{"formula": "reaction Ni(CH2CHCH2)(Cp)* → Ni(cyclo[CCHCHCHCH])(CH2CHCH2)* + H* on Ni-terminated δ-Ni2Si(100) (axes b < a < c) precovered with 13.4 Si per nm²", "case": "lateral cell area: 1.05 nm²", "xc": "harmonic transition-state theory on RPBE//rev-vdW-DF2", "remark": "the surface itself rearranges; DFT didn't follow the whole path; may be too fast, as any rise to the separated fragments isn't counted", "log10 of the forward rate constant in s⁻¹ (200 °C)": 1.1, "log10 of the forward rate constant in s⁻¹ (300 °C)": 3.1, "log10 of the forward rate constant in s⁻¹ (400 °C)": 4.5, "log10 of the reaction probability per collision from the gas (300 °C)": -7.4}
{"formula": "amorphous InGaO_x (In/Ga = 2/1)", "case": "In atom (with a share of the trapped electrons; neighbours O at 2.07, 2.19, 2.25, 2.29 and 2.43 Å; nearest metal In at 2.86 Å; 2.15 Å from the defect) at an O vacancy holding one H (charge -1; as H on metal; the missing O was bonded to 3 In and 1 Ga; nearest metals In at 1.9 Å, Ga at 2.1 Å, In at 2.1 Å, In at 2.6 Å and In at 3.3 Å)", "xc": "HSE06 ΔSCF on r2SCAN geometries", "remark": "not checked against measurements; a learned potential made the glass; the structure isn't a minimum in HSE06; it may ionize in a larger cell; metals trap two of the electrons, and in HSE06 such forms are almost never as stable as charge +1; without the cell's charged background, about 0.2 eV higher per unit of positive charge", "core-level In 3d binding-energy shift (relative to its element's mean in the defect-free film) [eV]": -0.65}
{"formula": "pristine monoclinic HfO₂(001)", "case": "C atom (bonded to 2 H and C, and to O of the surface) of intact adsorbed C2H4, adsorbate coverage of 0.95 per nm²", "xc": "HSE06 ΔSCF on r2SCAN+rVV10 geometries", "remark": "its lab check passed, but had no case like this; the surface is metastable, as it has a lower form; a bond of the surface opens", "core-level C 1s binding energy (from the vacuum level of the adsorbate-free surface, calibrated to one measured line) [eV]": 291.51}
{"formula": "gas-phase protolysis MoH(CH3O)Cp2 + CH3OH → Mo(CH3O)2Cp2 + H2", "xc": "ωB97M-V//ωB97X-D3(BJ)", "Eckart tunneling factor at the highest transition state (100 °C)": 3.2, "Eckart tunneling factor at the highest transition state (200 °C)": 1.9, "Eckart tunneling factor at the highest transition state (300 °C)": 1.5, "Eckart tunneling factor at the highest transition state (400 °C)": 1.4}
{"formula": "4H-silicon carbide", "sg": "P6₃mc", "case": "C self-interstitial next to substitutional Sc on the Si site (Cᵢ–Sc_{Si}), 4H polytype, charge -2, spin 1/2, on the quasi-cubic site of Si, about Cs symmetry, nucleus: Si with 4 C at 1.73 to 1.88 Å, 1.73 Å from the atom with the most spin, mean of 2 alike", "xc": "hybrid DFT (HSE06)", "net spin on the atom (in its Voronoi cell) [electrons]": 0.025, "net s spin on the atom (in its PAW sphere) [electrons]": -0.001, "net p spin on the atom (in its PAW sphere) [electrons]": -0.001, "net d spin on the atom (in its PAW sphere) [electrons]": 0.011}
{"formula": "aqueous Ge(SiH₃)₃-OH + H₂O₂ reaction (Ge–O cleaved, etchant O–O bond preserved, SiGe cluster model)", "case": "1 M etchant, +3 explicit H2O, direct reaction, no adduct formed", "xc": "ωB97M-V/SMD//B3LYP-D4", "remark": "this method missed its lab check", "gas-phase electronic part of the Gibbs energy barrier at 25 °C [kJ/mol]": 8.6, "continuum solvation part of the Gibbs energy barrier at 25 °C [kJ/mol]": 36.0, "zero-point part of the Gibbs energy barrier at 25 °C [kJ/mol]": -2.9, "thermal enthalpy part of the Gibbs energy barrier at 25 °C [kJ/mol]": -4.6, "entropic (-TΔS) part of the Gibbs energy barrier at 25 °C [kJ/mol]": 63.8}
{"formula": "bare β-Si3N4(10-10)", "case": "C atom (in C6H6N; bonded to H and 2 C, and to Si of the surface) of reacted aniline (split into C6H6N (on Si) and H (on N)), coverage 0.76 per nm²", "xc": "HSE06 ΔSCF on r2SCAN+rVV10 geometries", "remark": "not checked against measurements; other products may be lower; less sure, as electrons probably drifted into a level that the hole pulls down", "core-level C 1s binding-energy shift (relative to C bonded to H and 2 C in gaseous aniline, C-C 1.39 to 1.40 Å) [eV]": 1.69}
{"formula": "short-circuited Ru(0001)/ZrO₂(111)/Ru(0001) capacitor with a polar Pca2_1 film", "case": "6 cation planes thick, hcp Ru strained to fit the film, abrupt single-domain model, polarization counted from cubic fluorite, polarized from bottom to top, with one O vacancy just under cation plane 2 from the bottom (by its place in the cubic fluorite), on a site that is threefold in the bulk, one per 46 Å², neutral cell", "xc": "r2SCAN+rVV10", "remark": "not checked against measurements; the defect may be spread over several sites", "distance from the emptied site to the nearest Zr (after relaxation) [Å]": 2.12, "distance from the emptied site to the nearest O (after relaxation) [Å]": 1.53}
{"formula": "trigonal tellurium", "case": "K at an interstitial site (Kᵢ)", "xc": "hybrid DFT (HSE06)", "distance from the K atom to its nearest neighbour, Te (charge +1) [Å]": 3.11}
{"formula": "zb-ZnS(110) with one H₂S per outermost Zn, 1/3 dissociated into SH + H", "case": "C atom (in C2H6S; bonded to 2 H, C and S) of reacted EtSH (bonded to the surface, from which H2S came loose), adsorbate coverage of 0.82 per nm²", "xc": "PBEsol ΔSCF on r2SCAN+rVV10 geometries", "remark": "its lab check passed, but had no case like this; the surface is metastable, as it has a lower form; other products may be lower", "core-level C 1s binding energy (from the vacuum level of the adsorbate-free surface, calibrated to one measured line) [eV]": 290.37}
{"formula": "interstitial H in amorphous Sn-Zn-O with an Sn/Zn atomic ratio of 1/2", "case": "Δμ = 0 relative to ½H₂, E_F = CBM, sample 1 with 154 atoms", "xc": "DD-PBE0", "remark": "a learned potential made the glass; the activation energy is too high, to judge by measurements on In-Ga-Zn oxides", "lowest formation energy plus long-range migration barrier (charge +1) [eV]": 0.50}
{"formula": "gas-phase dissociative ionization e⁻ + Ti(NHtBu)(OMe)3 → Ti(NHtBu)(OMe)2⁺ + OCH3 + 2 e⁻", "xc": "B2GP-PLYP-D3(BJ)//ωB97X-D3(BJ)", "remark": "not checked against measurements", "thermochemical threshold energy at 0 K [eV]": 10.23}
{"formula": "reaction Zr(N(CH3)2)4* → Zr(CH3NCH2)(N(CH3)2)3* + H* on Al-terminated D023-ZrAl3(110)", "xc": "rev-vdW-DF2", "remark": "the barrier may be too low, as DFT didn't follow the whole path", "C-H distance in the transition state (breaking bond) [Å]": 1.61, "magnitude of the transition state's imaginary frequency (rigid slab) [cm-1]": 1010, "net Bader charge on the adsorbate in the transition state [e]": -1.56, "zero-point correction to the forward barrier [eV]": -0.18}
{"formula": "the aqueous oxidation of the Ge-Si bond of Ge(SiH3)2(OH)-SiH3 (a cluster model of SiGe) by H2O2 with NH3", "case": "3 further explicit waters, etchant at 1 mol/L, its parts already together, an alternative to the lowest path found, multistep oxidation", "xc": "PBE0-D3(BJ)/SMD//B3LYP-D4", "remark": "this method missed its lab check; the vibrations don't confirm a saddle; ωB97M-V's barriers for Ge and SiGe are far above those from measured etch rates", "Gibbs energy barrier at 25 °C (largest rise from the reactants or any minimum reached first) [kJ/mol]": 53.5}
{"formula": "hydroxylated α-Al₂O₃(0001) (15.3 bridging OH/nm²)", "case": "band of the Al-O stretch of OH bonded to two Al (the higher in wavenumber of 2 such; 3 modes per cell) at the reacting site after the step O-H* + Hf(MeCp)2Me(OMe) → O-Hf(MeCp)2(OMe)* + CH4, A_cell = 1.4 nm²", "xc": "r2SCAN+rVV10", "remark": "such values missed their lab check in r2SCAN+rVV10; the product may have lower forms", "harmonic wavenumber (intensity-weighted mean) [cm-1]": 720}
{"formula": "gaseous Cr(CO)3(PMe3)", "case": "name: tricarbonyl(trimethylphosphine)chromium", "xc": "ωB97M-V//ωB97X-D3(BJ)", "remark": "not checked against measurements; a ground state's spin is unsure", "adiabatic ionization energy [eV]": 5.42}
{"formula": "Ga₂O₃ in the amorphous phase", "case": "Ga atom (neighbours O at 1.79, 1.83, 1.86 and 2.02 Å; nearest metal Ga at 2.82 Å; 2.17 Å from the defect) at an O vacancy (charge +1; the missing O was bonded to 3 Ga; nearest metals Ga at 1.9 Å, Ga at 2.2 Å, Ga at 3.1 Å, Ga at 3.1 Å and Ga at 3.2 Å)", "xc": "DFT (r2SCAN)", "remark": "not checked against measurements; a learned potential made the glass; this method's Ga and In couplings were 30 to 70% too small in two measured radicals; the isotropic part lacks core polarization; this form is never the stable one in HSE06", "isotropic ⁶⁹Ga hyperfine coupling [MHz]": 86.7, "principal ⁶⁹Ga hyperfine value (smallest in size) [MHz]": 81.1, "principal ⁶⁹Ga hyperfine value (middle in size) [MHz]": 81.5, "principal ⁶⁹Ga hyperfine value (largest in size) [MHz]": 97.5}
{"formula": "amorphous InGaZnO_x (In/Ga/Zn molar ratio 5/1/6)", "case": "O atom (bonded to 1 In and 2 Zn at 1.86 to 2.03 Å), pristine structure from quench run 5", "xc": "HSE06 on r2SCAN geometries", "remark": "such values missed their lab check; a learned potential made the glass", "quadrupole coupling C_Q of ¹⁷O [MHz]": 4.40}
{"formula": "one S atom on free-standing monolayer h-BN, 21.8° tilt grain boundary (pentagons and heptagons, B–B bonds)", "case": "two-sided asymmetry of the relaxed defect, with one side defined as upper", "xc": "r2SCAN+rVV10", "remark": "r2SCAN+rVV10 missed the one such barrier measured; bonds of the sheet break open", "energy relative to the free atom (at the transition state for passing through) [eV]": 1.26, "energy relative to an adatom on the pristine sheet (at the transition state for passing through) [eV]": 2.01}
{"formula": "single Rh adatom at an A step (with a square microfacet) of Pt(111)", "xc": "transition-state theory on RPBE with PBEsol's prefactor", "remark": "the same calculation in r2SCAN+rVV10 missed its lab check on barriers; functionals disagree on its spin; the prefactor is assumed, and may be tenfold off", "rate per path of descending the step by exchange (25 °C) [s⁻¹]": 9.2e+08, "rate per path of descending the step by exchange (100 °C) [s⁻¹]": 4.5e+09, "rate per path of descending the step by exchange (250 °C) [s⁻¹]": 2.7e+10, "rate per path of descending the step by exchange (400 °C) [s⁻¹]": 7.5e+10}
{"formula": "silicon (Si)", "case": "Si self-interstitial next to substitutional Sb (Siᵢ–Sb_{Si}), net magnetization 1 μB (q = 0), 0 μB (q = -1)", "xc": "DD-r2SCAN", "remark": "it has rearranged away from the named sites; such values missed their lab check", "relaxation energy (charge 0, from the geometry of charge -1) [eV]": 0.04, "Huang Rhys factor (charge 0, from the geometry of charge -1)": 2.2, "effective phonon energy (charge 0, along the 0/-1 configuration coordinate) [meV]": 18, "relaxation energy (charge -1, from the geometry of charge 0) [eV]": 0.04, "Huang Rhys factor (charge -1, from the geometry of charge 0)": 2.2, "effective phonon energy (charge -1, along the 0/-1 configuration coordinate) [meV]": 19}
{"formula": "gaseous Ir(C5Me5)(C2H4)", "case": "name: (ethylene)(pentamethylcyclopentadienyl)iridium", "xc": "G0W0@ωB97X-D3(BJ)//ωB97X-D3(BJ)", "remark": "not checked against measurements", "binding energy of occupied level 19 (counted from the highest, with levels of like energy grouped) [eV]": 17.1, "binding energy of occupied level 20 (counted from the highest, with levels of like energy grouped) [eV]": 18.3, "binding energy of occupied level 21 (counted from the highest, with levels of like energy grouped) [eV]": 20.3, "binding energy of occupied level 22 (counted from the highest, with levels of like energy grouped) [eV]": 23.0, "binding energy of occupied level 23 (counted from the highest, with levels of like energy grouped) [eV]": 24.5, "binding energy of occupied level 24 (counted from the highest, with levels of like energy grouped) [eV]": 27.3}
{"formula": "interstitial H near the Si₃N₄/GaN interfaces on both polar faces", "case": "defect bound to 1 N at q = +1 and to 1 Si at q = -1, located in amorphous Si₃N₄ 4.7 Å from interface 2 with N-polar (000-1) GaN", "xc": "TASK", "remark": "one site in one model; the same calculation in HSE06 missed its lab check", "transition level above valence band of GaN (+1/-1) [eV]": 2.73}
{"formula": "amorphous InGaZnO_x (In/Ga/Zn molar ratio 1/2/1)", "case": "O atom (bonded to 1 In, 1 Ga and 1 Zn; 2.66 Å from the defect) at interstitial H (charge -1; as H on metal; nearest metals In at 1.7 Å, Ga at 2.5 Å, Ga at 3.1 Å, Ga at 3.1 Å and In at 3.2 Å)", "xc": "LAK on r2SCAN geometries", "remark": "such values missed their lab check; a learned potential made the glass; usually not the lowest form at this charge", "quadrupole coupling C_Q of ¹⁷O [MHz]": 3.96}
{"formula": "gas-phase ligand-exchange reaction ZrH₂F₂ + AlH₃ → ZrH₃F + AlH₂F", "xc": "ωB97X-D3(BJ)", "Zr-F distance (reacting bond in the first reactant) [Å]": 1.89, "Zr-F Mayer bond order (reacting bond in the first reactant)": 0.96, "Hirshfeld charge on the Zr in the first reactant [e]": 0.87, "Al-H distance (reacting bond in the second reactant) [Å]": 1.59, "Al-H Mayer bond order (reacting bond in the second reactant)": 0.95, "Hirshfeld charge on the Al in the second reactant [e]": 0.49}
{"formula": "amorphous Al2O3 between W(110) electrodes with 6.2 more O per nm²", "case": "O atom (bonded to 2 Al at 1.77 to 1.87 Å and 1 W at 2.53 Å; bonded to the added W; 4.6 Å into the amorphous Al2O3 from the electrode's outer plane) at W on Al's site (2.4 Å into the amorphous Al2O3 from the electrode's outer plane) in a stack", "xc": "r2SCAN ΔSCF", "remark": "atoms' shifts narrowly missed their lab check; one small model of the interface; the stack has a lower, rebuilt form; includes a wider rearrangement of the stack; the oxide's binding energies are probably too high", "core-level O 1s binding energy (from the Fermi level, calibrated to one measured line) [eV]": 529.93}
{"formula": "the second transition state in the aqueous oxidation of the Si-H bond of Si(SiH3)3-H (a cluster model of silicon) by HO2⁻", "case": "2 further explicit waters, etchant at 1 mol/L, multistep oxidation; at this point: H-O forms, Si-H breaks, O-O breaks and H transfer", "xc": "ωB97M-V/SMD//B3LYP-D4", "remark": "probably too high, as this functional overestimates saddles with a long O-O bond", "Si-H Wiberg bond order (bond to the leaving group)": 0.57, "intrinsic atomic orbital charge on the central Si [e]": 0.40, "intrinsic atomic orbital charge on the leaving H [e]": -0.09}
{"formula": "an antiparallel bilayer of GaSe-type AlS on GaS in AbbA CbbC stacking", "case": "sites lettered from the bottom, anions in capitals, strained to a common lattice", "xc": "rev-vdW-DF2", "remark": "not checked against measurements", "valence band maximum relative to the vacuum above [eV]": -6.150, "conduction band minimum relative to the vacuum above [eV]": -4.333}
{"formula": "N on O's site near the interface of amorphous Al2O3 on amorphous InGaZnO4", "case": "0.6 Å into the amorphous InGaZnO4 from interface 2, at a site bonded to 1 Al + 1 Ga + 1 In", "xc": "hybrid DFT (HSE06)", "remark": "one site in one model; a metastable level; the glass itself may hold the carrier; includes a wider rearrangement of the stack; not converged with the cell's size; an unsure charge correction; this method missed its lab check; includes rebonding", "vertical level above valence band of amorphous InGaZnO4 (charge +3 to +2) [eV]": 3.03, "relaxation energy after the vertical transition (charge +3 to +2) [eV]": 1.40, "vertical level above valence band of amorphous InGaZnO4 (charge +2 to +3) [eV]": 0.34, "relaxation energy after the vertical transition (charge +2 to +3) [eV]": 1.29, "mass-weighted displacement ΔQ between the charge states (+3/+2) [amu^½ Å]": 5.3}
{"formula": "rhenium (Re)", "sg": "P6₃/mmc", "case": "vacancy-mediated migration of In, Re-site substitutional–vacancy pair, vacancy also on the Re site", "xc": "DFT (r2SCAN)", "remark": "not checked against measurements", "migration barrier (within the (001) plane) [eV]": 1.91, "upper bound on the migration barrier (in all three dimensions) [eV]": 1.96, "top of the highest hop in which the guest moves (above the lowest guest-vacancy pair) [eV]": 1.08, "solute-vacancy binding energy (positive if they attract) [eV]": 0.44}
{"formula": "gallium(III) nitride (GaN)", "case": "substitutional Mn on the Ga site next to substitutional Mg on the Ga site (Mn_{Ga}–Mg_{Ga}), charge +1, spin 1, about Cs symmetry, nucleus: Ga with 4 N at 1.89 to 2.06 Å, 3.24 Å from the atom with the most spin, mean of 2 alike", "xc": "r2SCAN on HSE06 geometries", "remark": "the isotropic part lacks core polarization; in a test radical the isotropic part was over 25% off the all-electron value", "isotropic ⁶⁹Ga hyperfine coupling a [MHz]": 25.9, "axial ⁶⁹Ga hyperfine coupling b (A∥ = a + 2b) [MHz]": 1.93}
{"formula": "*CHCC → *CCC + *H on Mo₅Si₃(110) (Si-terminated)", "xc": "r2SCAN+rVV10//rev-vdW-DF2", "remark": "the same calculation in rev-vdW-DF2 missed its lab check", "activation barrier from the adsorbed reactant [eV]": 1.05}